Ag2BrCl (P4/mmm) by GFN1-xTB (tight binding) -> alloy formation enthalpy from the Fm-3m parent compounds AgBr and AgCl -3.246 meV per atom
Ag4BrCl3 (Pm-3m) by RPBE (remark: doubtful: it includes the strain energy of another functional's geometry) -> alloy formation enthalpy from the Fm-3m parent compounds AgBr and AgCl 2.287 meV per atom